Calculations on Zn$_3$STe$_2$ (Cm) with DFT (PBE) yield a m$_e$* of 0.10 mₑ.